DFT results

Calculations on BAs grown in a hydrogen ambient (10^−2 bar, 750 °C, anion share 1) with Be at a doping level of 10^19.3 cm⁻³ and given a post-growth anneal at 750 °C with VASP (PBEsol) yield a log10 of the holes per cm³ of 19.30, an acceptor level of 0.0454 eV and a supersaturation of -0.109 eV.
Calculations on rhombohedral GeNF (space group #166) with r2SCAN+rVV10 yield a calculated band gap of 3.57 eV.
Calculations on tetragonal UAsS (space group #129) with r2SCAN yield an elongation of the equilibrium shape of 1, a flatness of the equilibrium shape of 1.42, a share of the equilibrium shape on its main form of face of 42 %, a mean surface energy of the equilibrium shape of 0.77 J/m², a formation energy of a 5 nm particle of -1.345 eV per atom and a sphericity of the equilibrium shape of 0.90.
With r2SCAN, we obtain for LuRh2Sb (space group Fm-3m) a volume of 17.5 Å³ per atom.
With VASP (PBEsol with hybrid band edges), we obtain for Ge grown at 450 °C and doped with Ga to 10^20.35 cm⁻³ (remark: in holes, at the solubility limit) a log10 of the doping limit per cm³ of 20.19.
Calculations on rhombohedral Li₂Sr₃Rh₇ (space group #166) with r2SCAN (remark: the magnetic order is undecided) yield a largest atomic moment of 0.29 μB, a magnetisation of 0.09 T, a size of the spin polarisation at Fermi level of 7 % and a lead of parallel spins over the best other order of 0.0 meV per magnetic atom.
With PBE, we obtain for the (0001) surface of SnNbS2 (space group P63/mmc) a surface energy of 0.36 J/m².
Calculations on YOBr (space group P4/nmm) with rev-vdW-DF2 yield a density of 5.02 g/cm³.
With PBE, we obtain for the (100) surface of LaPt4In (space group F-43m) a work function of 3.30 eV.
With r2SCAN+rVV10, we obtain for a (111) slab of cubic Pt₂TiSn (space group #225) a surface energy of 1.21 J/m².
With r2SCAN, we obtain for trigonal KHf₂N₃ (space group #164) a volume of 13.9 Å³ per atom.
Calculations on Si: silicon with 2 Pt and 2 H added, structure eb4012 with r2SCAN yield an energy from the start of -0.43 eV.
Calculations on the Ag epilayer grown at 0.1 monolayers/s on a (100)-oriented Ag substrate at 285 K with PBE hop and exchange barriers with kinetic Monte Carlo yield an atoms swapped into the seed of 0.0 %.
Calculations on KLaSnO4 (space group P-421m) with r2SCAN yield a formation energy of -2.49 eV per atom.
Calculations on trigonal Ni₂Ga₂Ge (space group #164) with r2SCAN yield a shear modulus of 60 GPa and a Young's modulus of 157 GPa.
With r2SCAN, we obtain for trigonal KNa₃Th₂P₄ (space group #164) a net magnetic moment of 0.00 μB per atom.
Calculations on monoclinic Zr₆Pd₁₁ (space group #12) with r2SCAN yield a density of 9.67 g/cm³, an energy above competing phases of 31 meV/atom, a cohesive energy of 5.42 eV/atom and a states at Fermi level of 0.44 per eV per atom.
Calculations on orthorhombic TlCuHfS₃ (space group #63) with HSE06 yield a calculated least direct gap of 1.75 eV.
With PET-MAD, on a structure that it relaxed and DFT didn't, we obtain for the (10-11) surface of ThIr3B2 (space group P6/mmm) an adsorption energy of N by a learned potential, which relaxed the structure of -2.59 eV.
With r2SCAN+rVV10, we obtain for monoclinic BaAl₂ThN₄ (space group #4) a density of 6.65 g/cm³, an energy above competing phases of 135 meV/atom and a cohesive energy of 5.86 eV/atom.
Calculations on cubic ThSn (space group #225) with PBE yield a volume of 33.0 Å³ per atom.
With our DFT code (r2SCAN), we obtain for GaSb grown in a hydrogen ambient (10^−1 bar, 700 °C, anion share 0.8) with Be at a doping level of 10^19.8 cm⁻³ and given a post-growth anneal at 400 °C a log10 of the holes per cm³ of 19.80, an acceptor level of 0.00997 eV, a log10 of the solubility per cm³ of 20.58 and a supersaturation of -0.470 eV.
Calculations on tetragonal ZrNi₂Si₂ (space group #139) with linear response in LDA yield a largest Stoner factor of 0.49.
With r2SCAN, we obtain for monoclinic LiVO₃·H₂O (space group #4) a formation energy of -1.94 eV per atom.
With r2SCAN, we obtain for tetragonal PrNiSi (space group #109) a formation energy of -0.73 eV per atom.
Calculations on rhombohedral Sc₂CCl₂ (space group #166) with r2SCAN+rVV10 yield a barrier to sliding of 1.03 meV/Å².
Calculations on rhombohedral NaLaSe₂ (space group #166) with r2SCAN+rVV10 yield a density of 4.74 g/cm³, an energy above competing phases of -46 meV/atom and a cohesive energy of 4.70 eV/atom.
Calculations on trigonal calcium iodide (space group #164) with rev-vdW-DF2 yield a density of 4.08 g/cm³ and an energy above competing phases of -652 meV/atom. Experimentally, CaI2 (P-3m1) has a density of 3.956 g/cm³.
With r2SCAN+rVV10, we obtain for ArTl2ThN2 (space group R-3m) a volume of 24.9 Å³ per atom.
Calculations on the Te–Sn pair in 4-µm-thick silicon with a doping concentration of 6.2×10¹⁴ cm⁻³ with drift-diffusion with capture rates from HSE06-corrected PBE levels and PBE couplings yield a log10 of the dark current of -19.2 A/cm².
With VASP (PBEsol), we obtain for CuGaSe₂–CuGaS₂ alloy (27% CuGaS₂) doped with P to 10^18 cm⁻³ and grown at 575 °C at anion share 0.5 and copper share 0.9 a log10 of the compensating charge per cm³ of 15.15 and a supersaturation of 0.119 eV.
Calculations on YBi2O4F (space group P4/mmm) with HSE06+D3 yield a calculated least direct gap of 2.57 eV and a density of 8.21 g/cm³.